First-principles data

Within r2SCAN+rVV10, MoCl5/rutile SnO2(110), hydroxylated (terminal OH: 4.7 nm⁻², bridging OH: 4.7 nm⁻²) (coverage 0.78 per nm², intact) is found to have an adsorption-induced deformation energy of the surface of 0.91 eV, a deformation energy of the adsorbate of 0.69 eV, an interaction energy of the deformed adsorbate and surface of -2.87 eV, a nonlocal dispersion component of E_ads of -0.53 eV, a ΔZPE of adsorption of 0.02 eV and a highest normal-mode wavenumber of the adsorbate in the harmonic approximation of 400 1/cm.

Within r2SCAN+rVV10, CoCp(CO)2 adsorbed on chlorinated monoclinic HfO2(-111), with 2.3 terminal Cl and 6.9 bridging Cl per nm² (coverage 0.76 per nm², intact) is found to have an adsorption-induced deformation energy of the surface of 0.01 eV, a deformation energy of the adsorbate of 0.01 eV, an interaction energy of the deformed adsorbate and surface of -0.59 eV and a nonlocal dispersion component of E_ads of -0.39 eV.

Within r2SCAN+rVV10, XeF2 adsorbed on Ir(111), with a quarter layer of O in fcc hollows (2×2) (coverage 0.98 per nm², intact) (remark: at best metastable, as a reacted form is lower in r2SCAN+rVV10) is found to have an adsorption-induced deformation energy of the surface of 0.00 eV, a deformation energy of the adsorbate of 0.00 eV, an interaction energy of the deformed adsorbate and surface of -0.47 eV, a nonlocal dispersion component of E_ads of -0.33 eV, a ΔZPE of adsorption of 0.01 eV and a highest normal-mode wavenumber of the adsorbate in the harmonic approximation of 531 1/cm.

GeCl4 adsorbed at the hydroxylated (001) surface of anatase TiO2, with a terminal OH density of 4.7 nm⁻² (coverage 0.78 per nm², intact) was studied in r2SCAN+rVV10 (remark: the real surface's reconstruction is left out), where its adsorption-induced deformation energy of the surface equals 0.01 eV, its deformation energy of the adsorbate equals 0.00 eV, its interaction energy of the deformed adsorbate and surface equals -0.51 eV, its nonlocal dispersion component of E_ads equals -0.32 eV, its ΔZPE of adsorption equals 0.01 eV and its highest normal-mode wavenumber of the adsorbate in the harmonic approximation equals 454 1/cm.

SiMe3(OH) adsorbed on bare α-Al2O3(0001) (coverage 0.73 per nm², intact) was studied in r2SCAN+rVV10 (remark: at best metastable, as a reacted form is lower in r2SCAN+rVV10), where its adsorption-induced deformation energy of the surface equals 0.31 eV, its deformation energy of the adsorbate equals 0.12 eV, its interaction energy of the deformed adsorbate and surface equals -2.32 eV and its nonlocal dispersion component of E_ads equals -0.33 eV.

Within r2SCAN+rVV10, WOF4 on an otherwise clean Cu(111) surface (coverage 1.14 per nm², intact) is found to have an adsorption-induced deformation energy of the surface of 0.01 eV, a deformation energy of the adsorbate of 0.06 eV, an interaction energy of the deformed adsorbate and surface of -0.64 eV, a nonlocal dispersion component of E_ads of -0.35 eV, a ΔZPE of adsorption of -0.01 eV and a highest normal-mode wavenumber of the adsorbate in the harmonic approximation of 1066 1/cm.

SiF2 adsorbed on Si(100)-(2×1), with one OH and one H on each dimer, and every OH on the same side of the row (coverage 0.85 per nm², intact) was studied in r2SCAN+rVV10 (remark: at best metastable, as a reacted form is lower in r2SCAN+rVV10), where its adsorption-induced deformation energy of the surface equals 0.25 eV, its deformation energy of the adsorbate equals 0.11 eV, its interaction energy of the deformed adsorbate and surface equals -1.39 eV, its nonlocal dispersion component of E_ads equals -0.21 eV, its ΔZPE of adsorption equals 0.04 eV and its highest normal-mode wavenumber of the adsorbate in the harmonic approximation equals 750 1/cm.

Hf(OEt)4 adsorbed on bare TiN(100) (coverage 0.56 per nm², intact) was studied in r2SCAN+rVV10, where its adsorption-induced deformation energy of the surface equals 0.70 eV, its deformation energy of the adsorbate equals 2.96 eV, its interaction energy of the deformed adsorbate and surface equals -7.66 eV and its nonlocal dispersion component of E_ads equals -1.19 eV.

Within r2SCAN+rVV10, RuCpEt(CO)2 adsorbed on bare θ-TaN(0001), ending in Ta (coverage 1.12 per nm², intact) (remark: the surface is metastable, as it has a lower form; at best metastable, as a reacted form is lower in r2SCAN+rVV10) is found to have an adsorption-induced deformation energy of the surface of 0.47 eV, a deformation energy of the adsorbate of 6.64 eV, an interaction energy of the deformed adsorbate and surface of -13.63 eV and a nonlocal dispersion component of E_ads of -1.14 eV.

SF6 adsorbed on Mo(110), with half a layer of O in threefold hollows (2×1) (coverage 0.89 per nm², intact) was studied in r2SCAN+rVV10 (remark: at best metastable, as a reacted form is lower in r2SCAN+rVV10), where its adsorption-induced deformation energy of the surface equals 0.00 eV, its deformation energy of the adsorbate equals 0.01 eV, its interaction energy of the deformed adsorbate and surface equals -0.34 eV and its nonlocal dispersion component of E_ads equals -0.27 eV.

Within r2SCAN+rVV10, Hf(OMe)4 adsorbed on 4H-SiC(0001), with one OH on each top Si atom (coverage 1.02 per nm², intact) (remark: an idealized termination) is found to have an adsorption-induced deformation energy of the surface of 0.91 eV, a deformation energy of the adsorbate of 1.67 eV, an interaction energy of the deformed adsorbate and surface of -4.45 eV and a nonlocal dispersion component of E_ads of -0.70 eV.

Within r2SCAN+rVV10, ethylenediamine adsorbed on α-cristobalite SiO2(101) with 4.9 single silanols per nm² (coverage 0.61 per nm², intact) is found to have an adsorption-induced deformation energy of the surface of 0.30 eV, a deformation energy of the adsorbate of 0.07 eV, an interaction energy of the deformed adsorbate and surface of -1.53 eV and a nonlocal dispersion component of E_ads of -0.21 eV.

acetylacetone (enol) adsorbed on bare bixbyite Y2O3(111) (coverage 0.52 per nm², intact) was studied in r2SCAN+rVV10 (remark: at best metastable, as a reacted form is lower in r2SCAN+rVV10), where its adsorption-induced deformation energy of the surface equals 0.96 eV, its deformation energy of the adsorbate equals 2.19 eV, its interaction energy of the deformed adsorbate and surface equals -5.52 eV and its nonlocal dispersion component of E_ads equals -0.52 eV.

HfBr4 adsorbed on Ru(0001), with a quarter layer of O in hcp hollows (2×2) (coverage 0.99 per nm², intact) was studied in r2SCAN+rVV10 (remark: partly dissociated, with a bond stretched by over 18%; a bond of the surface opens), where its adsorption-induced deformation energy of the surface equals 1.78 eV, its deformation energy of the adsorbate equals 3.19 eV, its interaction energy of the deformed adsorbate and surface equals -8.39 eV, its nonlocal dispersion component of E_ads equals -1.01 eV, its ΔZPE of adsorption equals 0.02 eV and its highest normal-mode wavenumber of the adsorbate in the harmonic approximation equals 243 1/cm.

Within r2SCAN+rVV10, MgCp2 adsorbed on bare amorphous InGaZnO4 (coverage 0.86 per nm², intact) (remark: partly dissociated, with a bond stretched by over 18%; one small patch, and a learned potential made the glass; at best metastable, as a reacted form is lower in r2SCAN+rVV10) is found to have an adsorption-induced deformation energy of the surface of 1.82 eV, a deformation energy of the adsorbate of 3.21 eV, an interaction energy of the deformed adsorbate and surface of -7.75 eV and a nonlocal dispersion component of E_ads of -0.73 eV.

Within r2SCAN+rVV10, dicobalt hexacarbonyl tert-butylacetylene adsorbed on bare monoclinic ZrO2(-111) (coverage 0.75 per nm², intact) (remark: at best metastable, as a reacted form is lower in r2SCAN+rVV10) is found to have an adsorption-induced deformation energy of the surface of 1.55 eV, a deformation energy of the adsorbate of 1.89 eV, an interaction energy of the deformed adsorbate and surface of -5.28 eV and a nonlocal dispersion component of E_ads of -0.82 eV.

Within r2SCAN+rVV10, H2S on a GaN(0001) slab with 75% as many Cl as top Ga atoms (coverage 0.95 per nm², intact) (remark: the slab has an unscreened polarization field; a bond of the surface opens) is found to have an adsorption-induced deformation energy of the surface of 1.52 eV, a deformation energy of the adsorbate of 0.02 eV, an interaction energy of the deformed adsorbate and surface of -1.99 eV, a nonlocal dispersion component of E_ads of -0.19 eV, a ΔZPE of adsorption of 0.11 eV and a highest normal-mode wavenumber of the adsorbate in the harmonic approximation of 2491 1/cm.

Within r2SCAN+rVV10, NH3 on the Ge(100)-(2×1):Cl surface, one Cl on every dimer atom (coverage 0.78 per nm², intact) is found to have an adsorption-induced deformation energy of the surface of 0.30 eV, a deformation energy of the adsorbate of 0.00 eV, an interaction energy of the deformed adsorbate and surface of -0.76 eV, a nonlocal dispersion component of E_ads of -0.19 eV, a ΔZPE of adsorption of 0.10 eV and a highest normal-mode wavenumber of the adsorbate in the harmonic approximation of 3523 1/cm.

Within r2SCAN+rVV10, SiHMe3 adsorbed on bare W(110) (coverage 0.88 per nm², intact) (remark: at best metastable, as a reacted form is lower in r2SCAN+rVV10) is found to have an adsorption-induced deformation energy of the surface of 0.03 eV, a deformation energy of the adsorbate of 0.06 eV, an interaction energy of the deformed adsorbate and surface of -0.59 eV and a nonlocal dispersion component of E_ads of -0.42 eV.

Within r2SCAN+rVV10, Hf(NMe2)4 adsorbed on β-Si3N4(0001) with 6.0 OH and 6.0 NH per nm² (coverage 0.67 per nm², intact) (remark: the surface is metastable, as it has a lower form; at best metastable, as a reacted form is lower in r2SCAN+rVV10) is found to have an adsorption-induced deformation energy of the surface of 0.52 eV, a deformation energy of the adsorbate of 0.20 eV, an interaction energy of the deformed adsorbate and surface of -1.76 eV and a nonlocal dispersion component of E_ads of -0.66 eV.

Within r2SCAN+rVV10, CF2 on a free-standing MoS2 monolayer (coverage 0.72 per nm², intact) is found to have an adsorption-induced deformation energy of the surface of 0.00 eV, a deformation energy of the adsorbate of 0.00 eV, an interaction energy of the deformed adsorbate and surface of -0.18 eV, a nonlocal dispersion component of E_ads of -0.12 eV, a ΔZPE of adsorption of 0.02 eV and a highest normal-mode wavenumber of the adsorbate in the harmonic approximation of 1191 1/cm.

Within r2SCAN+rVV10, HfCl4 on an otherwise clean Al(111) surface (coverage 0.91 per nm², intact) is found to have an adsorption-induced deformation energy of the surface of 0.21 eV, a deformation energy of the adsorbate of 2.46 eV, an interaction energy of the deformed adsorbate and surface of -3.55 eV, a nonlocal dispersion component of E_ads of -0.46 eV, a ΔZPE of adsorption of 0.01 eV and a highest normal-mode wavenumber of the adsorbate in the harmonic approximation of 344 1/cm.

Within r2SCAN+rVV10, the CF/NiSi(010) adsorption system, bare substrate, Pnma axes with b < a and b < c (coverage 0.89 per nm², intact) (remark: the thin slab distorts; the surface is metastable, as it has a lower form; a bond of the surface opens) is found to have an adsorption-induced deformation energy of the surface of 0.22 eV, a deformation energy of the adsorbate of 0.17 eV, an interaction energy of the deformed adsorbate and surface of -4.87 eV, a nonlocal dispersion component of E_ads of -0.16 eV, a ΔZPE of adsorption of 0.09 eV and a highest normal-mode wavenumber of the adsorbate in the harmonic approximation of 1031 1/cm.

iPrOH adsorbed on bare CoSi2(111), ending in a Si-Co-Si trilayer (coverage 0.91 per nm², intact) was studied in r2SCAN+rVV10, where its adsorption-induced deformation energy of the surface equals 0.06 eV, its deformation energy of the adsorbate equals 0.15 eV, its interaction energy of the deformed adsorbate and surface equals -1.19 eV and its nonlocal dispersion component of E_ads equals -0.32 eV.

Within r2SCAN+rVV10, aniline adsorbed on bare RuAl(110) (coverage 1.00 per nm², intact) is found to have an adsorption-induced deformation energy of the surface of 0.36 eV, a deformation energy of the adsorbate of 1.11 eV, an interaction energy of the deformed adsorbate and surface of -3.86 eV and a nonlocal dispersion component of E_ads of -0.70 eV.

Within r2SCAN+rVV10, Si2Cl6 adsorbed on hydroxylated wurtzite ZnO(10-10), with 3.0 terminal OH, 3.0 bridging OH and 3.0 H2O per nm² (coverage 0.75 per nm², intact) (remark: at best metastable, as a reacted form is lower in r2SCAN+rVV10; a bond of the surface opens) is found to have an adsorption-induced deformation energy of the surface of 2.41 eV, a deformation energy of the adsorbate of 2.36 eV, an interaction energy of the deformed adsorbate and surface of -6.07 eV and a nonlocal dispersion component of E_ads of -0.69 eV.

Within r2SCAN+rVV10, O2 on clean Cu2O(111) (coverage 0.81 per nm², intact) is found to have an adsorption-induced deformation energy of the surface of 0.20 eV, a deformation energy of the adsorbate of 0.51 eV, an interaction energy of the deformed adsorbate and surface of -1.60 eV, a nonlocal dispersion component of E_ads of -0.18 eV, a ΔZPE of adsorption of 0.04 eV and a highest normal-mode wavenumber of the adsorbate in the harmonic approximation of 983 1/cm.